Simulation summary

Calculations on tetragonal barium vanadium nickel antimonide (BaVNiSb2) [I-4m2, no. 119] with GGA-PBEsol yield an incompressibility of 57 GPa.